## CsSrRu<sub>4</sub>As<sub>4</sub> (P4/mmm)
r2SCAN+rVV10 results
mean surface energy of the equilibrium shape: 0.92 J/m²
share of the equilibrium shape on its main form of face: 52 %
flatness of the equilibrium shape: 2.76
elongation of the equilibrium shape: 1
sphericity of the equilibrium shape: 0.80
formation energy of a 5 nm particle: -0.441 eV per atom

## TlBaBiTeO<sub>6</sub> (P4/nmm)
HSE06 results
calculated band gap: 2.70 eV

## Li17Zr9N18 (P3m1)
r2SCAN results
volume: 10.3 Å³ per atom

## Sr<sub>2</sub>Cu<sub>2</sub>ZrSe<sub>5</sub> (C2/m)
HSE06 results
calculated band gap: 0.74 eV

## Mg<sub>6</sub>SnO<sub>8</sub> (Fm-3m)
HSE06 results
calculated band gap: 5.61 eV

## RbHfAsS (P2<sub>1</sub>/m)
r2SCAN results
bulk modulus: 51 GPa

## Mg2CdS3 (P3m1)
r2SCAN results
magnetic moment: 0.00 μB per atom

## CsYS<sub>2</sub> (R-3m), gap: HSE06, wavelength: 589, thickness: 500
r2SCAN+rVV10 with independent particles and HSE06's gap, at long wavelengths results
long-wave refractive index by independent particles: 2.16
long-wave birefringence by independent particles: 0.048

## Cu<sub>2</sub>Mg<sub>5</sub>Zn<sub>10</sub>Te<sub>16</sub> (I-42m)
r2SCAN results
bulk modulus: 45 GPa

## Ba<sub>8</sub>MgMn<sub>2</sub>Pd<sub>8</sub>Zn (001) (P2/m)
r2SCAN+rVV10 results
work function: 2.56 eV

## SrCuZnGaS<sub>4</sub> (P3<sub>1</sub>)
r2SCAN results
magnetic moment: 0.00 μB per atom

## SnGe<sub>9</sub> (P2<sub>1</sub>)
r2SCAN results
formation energy: 0.03 eV per atom

## Ca<sub>3</sub>Pd<sub>4</sub>Pb<sub>13</sub> (Pm-3n)
r2SCAN results
density: 10.06 g/cm³
energy above competing phases: 22 meV/atom
cohesive energy: 3.32 eV/atom
states at Fermi level: 0.43 per eV per atom

## Rh<sub>3</sub>GaSb (P3m1), He<sub>i</sub>
r2SCAN results
change of the cell's net moment with one He atom added: 0.00 μB

## Na<sub>3</sub>Bi<sub>2</sub>O<sub>6</sub> (P2/c)
r2SCAN results
formation energy: -1.38 eV per atom

## La<sub>2</sub>BeO<sub>4</sub> (I4/mmm)
r2SCAN results
calculated band gap: 2.50 eV

## Sr<sub>3</sub>Ca<sub>3</sub>RhPd<sub>2</sub> (P-6)
r2SCAN results
shear modulus: 17 GPa
Young's modulus: 44 GPa

## TaRu<sub>8</sub>Rh<sub>19</sub> (P3m1)
r2SCAN results
density: 12.67 g/cm³
energy above competing phases: 15 meV/atom
cohesive energy: 5.86 eV/atom
states at Fermi level: 1.05 per eV per atom

## Ba<sub>2</sub>NiNbO<sub>6</sub> (P6<sub>3</sub>/mmc)
r2SCAN+U results
largest atomic moment: 1.72 μB
magnetisation: 0.00 T
lead of parallel spins over the best other order: -2 meV per magnetic atom

## SbB<sub>3</sub>O<sub>6</sub> (P2<sub>1</sub>2<sub>1</sub>2<sub>1</sub>)
r2SCAN+rVV10 results
mean surface energy of the equilibrium shape: 0.40 J/m²
share of the equilibrium shape on its main form of face: 62 %
flatness of the equilibrium shape: 1.02
elongation of the equilibrium shape: 2.09
sphericity of the equilibrium shape: 0.82
formation energy of a 5 nm particle: -2.207 eV per atom

## YbNiSn (Pnma), (210) surface, no spin
r2SCAN results
surface energy: 1.14 J/m²

## LuAP perovskite
r2SCAN results
density: 8.34 g/cm³
energy above competing phases: 9 meV/atom
cohesive energy: 6.87 eV/atom
lab value: density 8.34 g/cm³ (perovskite, single crystal)

## GaAlO<sub>3</sub> (R-3)
r2SCAN results
density: 5.30 g/cm³
energy above competing phases: 13 meV/atom
cohesive energy: 5.68 eV/atom

## Sr<sub>2</sub>Si<sub>5</sub>N<sub>8</sub> (Pnma)
r2SCAN+U ΔSCF, scaled to measurement results
estimated energy of Ce³⁺'s lowest 4f-5d absorption: 2.82 eV

## NaGaGeO<sub>4</sub> (I-4)
r2SCAN results
bulk modulus: 56 GPa

## Ag<sub>9</sub>Au<sub>17</sub>Sb (Imm2)
r2SCAN results
density: 15.43 g/cm³
energy above competing phases: 24 meV/atom
cohesive energy: 3.25 eV/atom
states at Fermi level: 0.25 per eV per atom

## MnAu5In (Cm), (31-1) surface
r2SCAN results
surface energy: 0.99 J/m²

## ScAgSi (F-43m)
r2SCAN results
volume: 19.9 Å³ per atom

## Sr<sub>4</sub>PdO<sub>5</sub> (I4/m)
r2SCAN+rVV10 results
largest atomic moment: 1.12 μB
magnetisation: 0.00 T
lead of parallel spins over the best other order: -157 meV per magnetic atom

## KTi₃Sb₄Te (P6/mmm, No. 191)
r2SCAN+rVV10 results
shear modulus: 9 GPa
Young's modulus: 25 GPa

## NiSn (10-10) (P6<sub>3</sub>/mmc), slab: large
RPBE results
adsorption energy of C by RPBE: 3.39 eV
adsorption energy of CH3 by RPBE: 0.74 eV
adsorption energy of C less that of CH3 by RPBE: 2.65 eV

## Hf2TiSnO8 (P2)
r2SCAN results
bulk modulus: 194 GPa